Calculated properties

When the (001) facet of MnFe2 (space group Fmmm, no. 69) (11.9 Å thin film) is calculated with r²SCAN, the magnetization M is 1.90 μ_B/atom.
When Cs3RbTe2Cl8Br4 (space group P-4m2, no. 115) is calculated with PET-MAD-S 1.6 (machine-learned potential), the atomic volume is 33.7 Å3/atom.
We ran PET-OMat-S (machine-learned potential) on the (100) facet of MgSnFeF6 (space group C2, no. 5) (5.3 Å thin film) and found that its surface energy γ is 0.37 J/m^2.
We ran MACE-MPA-0 (machine-learned potential) on Si_Tl in Cu2TlInS4 (space group I-4, no. 82) (site fraction 1/4) and found that its substitution energy E_sub is -0.42 eV.